When orthorhombic CuBiS2(100) surface (Fdd2) (3.8 Å film) is calculated with HISS, the electron affinity is 2.71 eV.
When cubic RuPdAs(110) surface (F-43m) (6.1 Å film) is calculated with r2SCAN+SOC (remark: doubtful: it includes the strain energy of another functional's geometry), the surface energy per unit area is 1.48 J/m2.
We ran hybrid DFT (HSE06) on Y2Ta2C3 (C2/m) (remark: doubtful: it includes the strain energy of another functional's geometry) and found that its ΔHf is -0.62 eV per atom.
We ran r2SCAN+D3(BJ) on Si substituting for Bi (next to 3 Bi) in Bi3Te2S (P-3m1) (1 in 18) (remark: doubtful) and found that its substitution energy is 1.22 eV.
We ran SevenNet-0 (machine-learned potential) on the (010) surface of WInO4 (Cmmm) (3.5 Å film) and found that its surface energy per unit area is 0.63 J/m2.
We ran rev-vdW-DF2 on a sheet of CBiO3 (R-3m) (1 layer) and found that its calculated minimum direct band gap is 2.478 eV.
When the neutral point defect V_Cu (next to 4 Ag and 8 Cu) in tetragonal IrAgCu6 (P4/mmm) (32-atom cell, from the pure elements) is calculated with r2SCAN+SOC (remark: doubtful: it includes the strain energy of another functional's geometry), the energy of formation is 0.77 eV.
When the point defect Ag_Ge in chalcopyrite zinc germanium arsenide (1 in 8) is calculated with DFT (LDA) (remark: doubtful: it includes the strain energy of another functional's geometry), the substitution energy is 2.02 eV.
We ran WC on hexagonal La2AsSb(11-20) surface (P63/mmc) (6.6 Å film) and found that its electron affinity is 3.16 eV.
When monoclinic AuSn3Sb(100) surface (P21/c) (9.6 Å film) is calculated with WC (remark: doubtful: it includes the strain energy of another functional's geometry), the surface energy per unit area is 0.36 J/m2.
We ran DFT (r2SCAN) on the point defect Te_Br (site 2 of 5) in monoclinic CsHf2Br9 (P2/c) (1 in 36) and found that its cell spin magnetic moment is 1 μ_B and its maximum local spin moment is 0.534 μ_B.
When the (110) surface of MnAu4Ag (P4/mmm) (9.5 Å film) is calculated with PBEsol+DMFT (remark: not the ground state), the largest paramagnetic-state d-shell local moment at long times is 4.031 μ_B and the instantaneous d-shell moment (maximum over sites) is 4.095 μ_B.
We ran HISS on orthorhombic Mg5Rh6Bi(010) surface (Cmmm) (19.8 Å film) and found that its DOS within ~0.2 eV of EF is 0.286 states/eV per atom.
We ran hybrid DFT (HSE06) on Zn2Ga3In3 (C2/m) and found that its calculated band gap is 0.00 eV.
When tetragonal TaV2Co5 (I4/mmm) is calculated with MACE-MPA-0 (machine-learned potential), the cell volume per atom is 12.0 Å³ per atom.
We ran DFT (r2SCAN) on the neutral point defect V_In (3-fold site) in rhombohedral InAlO3 (R3) (40-atom cell, from the pure elements) and found that its energy of formation is 7.40 eV.
We ran HSE12s on a thin (110)-oriented layer of La2AlSi (about 10 Å thick (on the ordered crystal's own axes), with Y for the outermost La) and found that its calculated band gap is 0.00 eV.
When monoclinic Y3PdPtCd4 (Cm) is calculated with PET-OMAD-S (machine-learned potential), the cell volume per atom is 22.1 Å³ per atom.
We ran MACE-MPA-0 (machine-learned potential) on orthorhombic MnNiCo6B4 (Amm2) and found that its vt (polycrystal) is 3.794 km s⁻¹ and its elastic Debye temperature θD is 611.5 K.
We ran DFT (PBEsol) on orthorhombic barium vanadium sulfide(110) surface (C2221) (11.4 Å film) and found that its WF is 3.44 eV.
When hexagonal CaAuAs(11-20) surface (P63mc) (4.4 Å film) is calculated with PET-OMAD-S (machine-learned potential), the surface energy per unit area is 0.88 J/m2.
We ran PET-OMAD-S (machine-learned potential) on rhombohedral TiW6(11-20) surface (R-3) (11.8 Å film) and found that its surface energy per unit area is 3.66 J/m2.
We ran TASK on As2S2O (C2) and found that its effective mass of electrons is 0.46 m_e.
We ran DFT (r2SCAN) on tetragonal MgPt2In (I4/mmm) and found that its DOS within ~0.2 eV of EF is 0.242 states/eV per atom and its average vF is 10.27 10⁵ m/s.